Q: What does HSE06 give for a Br-for-O substitution (Br_O) in beta-gallium sesquioxide (charge +2, spin 1/2, on the O site with 3 Ga at a mean 1.91 Å, about C1 symmetry, nucleus: Ga with 5 O at 1.90 to 2.05 Å and 1 Br at 2.64 Å, 4.91 Å from the atom with the most spin) (remark: this charge is never the stable one)?
A: The quadrupole coupling eQVzz/h of ⁶⁹Ga is 16.9 MHz, the field-gradient asymmetry η is 0.62, the net spin on the atom (in its Voronoi cell) is 0.013 electrons, the net s spin on the atom (in its PAW sphere) is -0.001 electrons, the net p spin on the atom (in its PAW sphere) is 0.002 electrons and the net d spin on the atom (in its PAW sphere) is 0.005 electrons.

Q: What does r²SCAN on HSE06 geometries give for the P-Cd pair (P_N–Cd_Ga) in gallium mononitride (charge 0, spin 1/2, about Cs symmetry, nucleus: Ga with 4 N at 1.92 to 1.96 Å, 5.04 Å from the atom with the most spin, mean of 2 alike)?
A: The quadrupole coupling eQVzz/h of ⁶⁹Ga is 8.73 MHz and the net spin on the atom (in its Voronoi cell) is 0.004 electrons.

Q: What does PBEsol on HSE06 geometries give for the Ga-F pair (Ga_Sn–F_O) in rutile tin(IV) oxide (charge +1, spin 1/2, about Cs symmetry, nucleus: Ga with 5 O at 1.89 to 2.18 Å, part of the defect, 2.18 Å from the atom with the most spin)?
A: The quadrupole coupling eQVzz/h of ⁶⁹Ga is 29.4 MHz and the net spin on the atom (in its Voronoi cell) is -0.006 electrons.

Q: What does HSE06 give for the N-Ga pair (N_O–Ga_Zr) in monoclinic zirconium(IV) oxide (P21/c, #14) (charge +1, spin 1/2, on the O site with 3 Zr at a mean 2.09 Å, about C1 symmetry, nucleus: Ga with 4 O at 1.85 to 2.17 Å and 1 N at 1.93 Å, part of the defect, 1.93 Å from the atom with the most spin) (remark: this charge is never the stable one)?
A: The quadrupole coupling eQVzz/h of ⁶⁹Ga is -25.3 MHz, the field-gradient asymmetry η is 0.75, the net spin on the atom (in its Voronoi cell) is -0.004 electrons, the net s spin on the atom (in its PAW sphere) is -0.006 electrons, the net p spin on the atom (in its PAW sphere) is -0.007 electrons and the net d spin on the atom (in its PAW sphere) is 0.004 electrons.

Task: estimate the PBEsol on HSE06 geometries result for Ga on Al's site next to interstitial H in wurtzite AlN (P63mc) (charge 0, spin 1/2, about Cs symmetry, nucleus: Ga with 4 N at 1.94 to 1.95 Å, part of the defect, 2.46 Å from the atom with the most spin) (remark: this charge is never the stable one; the sign means little, as η is near 1).
Answer: quadrupole coupling eQVzz/h of ⁶⁹Ga -3.12 MHz

Task: estimate the PBEsol on HSE06 geometries result for Li on Zn's site next to W on In's site in InGaZnO4 (P2/m) (Ga and Zn ordered in rows, charge 0, spin 1, on the In site with 6 O at a mean 2.19 Å, about C1 symmetry, nucleus: Ga with 5 O at 1.84 to 2.17 Å, 3.59 Å from the atom with the most spin) (remark: sensitive to the k-mesh).
Answer: quadrupole coupling eQVzz/h of ⁶⁹Ga 18.0 MHz and net spin on the atom (in its Voronoi cell) 0.001 electrons

Q: What does r²SCAN on HSE06 geometries give for the Ga-C pair (Ga_Al–C_Al) in α-aluminum(III) oxide (R-3c, #167) (charge 0, spin 1/2, about C1 symmetry, nucleus: Ga with 6 O at 1.79 to 2.23 Å, part of the defect, 3.18 Å from the atom with the most spin) (remark: this charge is never the stable one; the sign means little, as η is near 1)?
A: The quadrupole coupling eQVzz/h of ⁶⁹Ga is -28.6 MHz.